DFT results

Er-Pd-Pt compound Er₆Pd₂Pt (P-62m, hexagonal), (11-21)-oriented surface by r2SCAN+rVV10 → surface energy 1.31 J/m²
Ti-Fe-Zn compound TiFe₂₄Zn₇ (Cm, monoclinic), (001)-oriented surface by r²SCAN → surface energy 1.10 J/m²
Ta (Im-3m), (100) surface by r²SCAN → surface energy 2.67 J/m² [experiment: Ta (Im-3m): mean surface energy = 2.5 J/m² (at the melting point)]
titanium niobium boride TiNb₂B₄ (Immm, orthorhombic), (141)-oriented surface by r²SCAN → surface energy 3.26 J/m²
Ag₈NbP₇N₁₆(100) surface (P-4, tetragonal) by r²SCAN (remark: may be polar) → surface energy 1.39 J/m²
bismuth scandium sulfide BiSc₃S₆ (P2₁/m, monoclinic), (10-1)-oriented surface by r²SCAN → surface energy 0.46 J/m²
manganese iron silicide MnFe₃Si₄ (R3, rhombohedral), (11-23)-oriented surface by r²SCAN → surface energy 1.97 J/m²
cesium copper palladium chloride Cs₂CuPdCl₅ (P4/mmm, tetragonal), (211)-oriented surface by r²SCAN (remark: perhaps lowered by a distortion) → surface energy 0.15 J/m²